Calculated properties

(001)-oriented Ti₂Ga surface (space group Cmcm), 11.3 Å film by PBEsol → calculated VBM–CBM gap 0.0 eV
B₅P₂AsSb₂ (space group C2), Bi_Sb center, 1 in 8 by r2SCAN+D3(BJ)-ATM (remark: doubtful: the cell isn't fully relaxed) → calculated largest gap near EF 1.215 eV, calculated gap between the highest occupied and lowest unoccupied levels 1.215 eV
V₂CrB₆ (space group P6/mmm), Ta_V center, 1 in 12 by PBEsol → mean density of states in a window of roughly ±0.4 eV centred on EF 0.446 states/eV per atom, spin polarization ratio near the Fermi energy 9.93 %, net spin magnetic moment per cell 5.23 μB, maximum spin magnetic moment on a single atom 1.034 μB
CoGa2 (space group Cmcm), (001) surface, 17.2 Å film by PBEsol → mean density of states in a window of roughly ±0.2 eV centred on EF 0.495 states/eV per atom
Ca2PtAl3 (space group R-3m), neutral Ca-on-Al antisite, 24-atom cell, from the pure elements by MS-B86bl (remark: doubtful: it includes the strain energy of another functional's geometry) → E_f 2.2 eV
(10-11)-oriented In₂Se surface (space group P-3m1), 8.9 Å film by PET-MAD-S 1.6 (machine-learned potential) → surface energy per unit area 0.4 J m-2
Ba₂SrB₂O₆ (space group C2/m), V_Ba⁰ center, 33-atom cell by r²SCAN → net spin magnetic moment per cell 2 μB, maximum spin magnetic moment on a single atom 0.174 μB
HfZrS₂Te₂ (space group C2/m), atomically thin sheet, 3 layers by rVV10 → mean density of states in a window of roughly ±0.2 eV centred on EF 0.150 states/eV per atom
YNi2Ga (space group R-3m) by MACE-MPA-0 (machine-learned potential) → polycrystalline shear modulus in the Voigt-Reuss-Hill approximation 41.64 GPa, VRH Young's modulus 109.0 GPa, single-crystal elastic constant C11 179.1 GPa, single-crystal elastic constant C12 76.94 GPa, single-crystal elastic constant C13 63.24 GPa, single-crystal elastic constant C33 115.5 GPa
(001)-oriented CV₂ surface (space group Pbcn), 7.5 Å film by r2SCAN+D3(BJ) → surface energy per unit area 3.9 J m-2
Ag2TeI6 (space group P-31m), sheet, 2 layers by r2SCAN+D3(BJ) → E_vac − E_CBM 4.5 eV
LuAuSi (space group P-6m2), (11-20) surface, 6.4 Å film by r²SCAN → average distance from each atom to its closest neighbor 2.663 angstrom, slab thickness d between the centres of the outermost atoms 4.610 angstrom, min. internuclear distance 2.524 angstrom
Zr₅Sn₄ (space group P6₃/mcm), Pb_Sn center (8-fold site), 6.25% Pb by r²SCAN → cell length a 8.822 angstrom, cell length c 5.982 angstrom, mean dopant–neighbour distance over the 8 closest atoms 2.934 angstrom, relative change in volume per atom 0.345 %
RbLiCrO₄ (space group P6₃), Pt_Li center, 1 in 6 by r²SCAN → calculated largest gap near EF 0.978 eV, calculated gap between the highest occupied and lowest unoccupied levels 0.978 eV
Ti₂CoNi₂Si₄ (space group P3m1) by PBEsol → single-crystal elastic constant C33 276.9 GPa, single-crystal elastic constant C44 61.14 GPa, Poisson's ratio νH in the Hill approximation 0.317, isotropic aggregate VP 7.205 km s⁻¹, polycrystalline shear wave velocity 3.728 km s⁻¹, elastic-constant Debye temperature TD 520.4 K
HgTlCl, film with its surfaces parallel to the (100) planes, about 9 Å thick (on the ordered crystal's own axes) by HISS → E_vac − E_CBM 3.8 eV
Ca₃Ir₄Ge₄ (space group I-43m), V_Ca⁰ center, 33-atom cell, from the pure elements by HSE06 (remark: doubtful: it includes the strain energy of another functional's geometry) → E_f 2.7 eV
(010)-oriented Cs₂Al₂P₂S surface (space group C2/m), 9.9 Å film by r²SCAN → surface energy per unit area 0.5 J m-2
(110)-oriented CaZnIn₄ surface (space group Cmcm), 13.0 Å film by HSE06 (remark: doubtful: it includes the strain energy of another functional's geometry) → surface energy per unit area 0.5 J m-2
Co₂NiAu₆Ga₆ (space group R3) by vdW-DF-cx → calculated VBM–CBM gap 0.0 eV
Ba₂CdB₂O₆, film with its surfaces parallel to the (100) planes, about 8 Å thick by PBEsol → E_vac − E_CBM 1.6 eV
MgYIr₄ (space group F-43m), Pt_Ir center, 25% Pt by r²SCAN → mean density of states in a window of roughly ±0.4 eV centred on EF 0.701 states/eV per atom
LaIr2GeP (space group P4/nmm), (100) surface, 4.1 Å film by MS0 (remark: doubtful) → mean density of states in a window of roughly ±0.2 eV centred on EF 0.644 states/eV per atom
In4PAs3 (space group Pmn21), (010) surface, 17.1 Å film by HSE06 → E_vac − E_VBM 5.3 eV
HfRh₂Al₅ (space group I4/mmm) by r²SCAN → E_form -0.8 eV per atom
HfMoGe (space group Pnma) by HSE12s → calculated VBM–CBM gap 0.0 eV
Ba2CuZn (space group R3m), (11-20) surface, 4.5 Å film by r²SCAN → electron work function 2.4 eV
(10-10)-oriented MgNi₄Ga₃ surface (space group R-3m), 4.7 Å film by LDA (remark: doubtful: the cells may differ in a second way, such as a distortion that only some of them made, so their differences needn't come from the stated change) → mean density of states in a window of roughly ±0.2 eV centred on EF 0.610 states/eV per atom
(110)-oriented La₅CS₄ surface (space group I4/m), 19.3 Å film by r2SCAN+SOC (remark: doubtful: it includes the strain energy of another functional's geometry) → surface energy per unit area 0.8 J m-2
Co₄N (space group Pm-3m), Sn_Co center (12-fold site), 1 in 32 by MVS → mean density of states in a window of roughly ±0.4 eV centred on EF 0.940 states/eV per atom, spin polarization ratio near the Fermi energy -84.49 %, net spin magnetic moment per cell 52.81 μB, maximum spin magnetic moment on a single atom 2.042 μB
(0001)-oriented hexagonal LaBr₃ surface, 15.6 Å film by r²SCAN → E_vac − E_CBM 3.5 eV
(100)-oriented Ti₂VO₆ surface (space group Pnnm), 4.7 Å film by r²SCAN → E_vac − E_CBM 5.4 eV